crystal	theory	result
P-6m2 ZrTe(10-10) on I41/amd Mo2N(001)	r²SCAN+rVV10	ideal work of separation (W_sep) 1.25 J m-2; minimum interfacial distance 2.77 Å; work function difference (film minus the substrate) 0.826 eV
Pnma CaSnO3(100) on I-42d CuGaSe2(110)	r²SCAN+rVV10	ideal work of separation (W_sep) 1.18 J m-2; minimum interfacial distance 1.90 Å; interface dipole potential -0.669 eV
tetragonal CuGaSe2(110)/orthorhombic LaScO3(100) stack	r²SCAN+rVV10	ideal work of separation (W_sep) 1.17 J m-2; minimum interfacial distance 1.87 Å; interface dipole potential 1.41 eV
fcc Al(110)/tetragonal CrO2(110) stack, coincidence cell 4	r²SCAN+rVV10	ideal work of separation (W_sep) 2.79 J m-2; minimum interfacial distance 1.72 Å; work function difference (film minus the substrate) -1.83 eV